Computed values

Q: What does GGA-PBEsol give for calcium copper silicide (CaCu2Si2) (No. 139) (fixed SrCu2Si2 cell)?
A: The average nearest-neighbour interatomic distance is 2.566 angstrom and the mean Ca-site bond distance (CN = 16) is 3.191 angstrom.

Q: What does GGA-PBEsol give for delafossite CuGaO2 (R-3m) (+2.4% biaxial strain in the (0001) plane, other dimensions held)?
A: The average nearest-neighbour interatomic distance is 1.898 angstrom, the min. Ga–1NN distance is 2.023 angstrom and the longest Ga bond length in the first coordination shell is 2.023 angstrom.

Task: estimate the GGA-PBEsol result for BaRh2 (Fd-3m).
Answer: average nearest-neighbour interatomic distance 2.902 angstrom, a 7.761 angstrom and mean Ba-site bond distance (CN = 16) 3.253 angstrom
When it is measured, a = 7.852 Å (C15).

Task: estimate the GGA-PBEsol result for intermetallic K3Ba (No. 225) (remark: doubtful).
Answer: average nearest-neighbour interatomic distance 4.452 angstrom, a 10.28 angstrom, mean K–neighbor distance (8 nearest neighbors) 4.452 angstrom and mean Ba–neighbor distance (8 nearest neighbors) 4.452 angstrom

Q: What does GGA-PBEsol give for Ta2WN3 (P-6) (on the lattice of Ta2NbN3)?
A: The average nearest-neighbour interatomic distance is 2.075 angstrom and the mean W-site bond distance (CN = 6) is 2.147 angstrom.

Task: estimate the GGA-PBEsol result for MgCdS2 (P-4m2) (+3% biaxial strain in the (001) plane, other dimensions held).
Answer: average nearest-neighbour interatomic distance 2.518 angstrom, min. S–1NN distance 2.500 angstrom and longest S bond length in the first coordination shell 2.571 angstrom

Q: What does GGA-PBEsol give for Zr2CB (No. 164) (fixed Zr2CN cell)?
A: The average nearest-neighbour interatomic distance is 2.289 angstrom and the mean B-site bond distance (CN = 6) is 2.350 angstrom.

Task: estimate the r²SCAN result for strontium copper oxide (Sr2CuO3) (No. 71) (fixed Sr2PdO3 cell).
Answer: average nearest-neighbour interatomic distance 2.173 angstrom and mean Cu-site bond distance (CN = 4) 1.981 angstrom

Task: estimate the GGA-PBEsol result for hcp Mg ((10-10)-plane biaxial strain: +4.5%, cell clamped out of plane).
Answer: average nearest-neighbour interatomic distance 3.218 angstrom, min. Mg–1NN distance 3.218 angstrom and longest Mg bond length in the first coordination shell 3.325 angstrom

Q: What does GGA-PBEsol give for hexagonal ZnS ((0001)-plane biaxial strain: -3%, cell clamped out of plane)?
A: The average nearest-neighbour interatomic distance is 2.270 angstrom, the min. S–1NN distance is 2.270 angstrom and the longest S bond length in the first coordination shell is 2.279 angstrom.

Task: estimate the GGA-PBEsol result for sodium rhodium oxide (NaRhO2) (No. 166) (fixed NaCoO2 cell).
Answer: average nearest-neighbour interatomic distance 2.056 angstrom and mean Rh-site bond distance (CN = 6) 2.004 angstrom

Task: estimate the GGA-PBEsol result for CaC2-type YC2 ([001]–[100] shear strain: +0.75%).
Answer: average nearest-neighbour interatomic distance 1.675 angstrom, min. Y–1NN distance 2.424 angstrom and longest Y bond length in the first coordination shell 2.648 angstrom